Within DFT (PBE), tetragonal ordered BaHf0.5Zr0.5O3 (No. 123) is found to have a volume of 15.0 Å³ per atom.
NbAsO5 (P4/nmm) was studied in DFT (PBEsol), where its volume equals 13.0 Å³ per atom.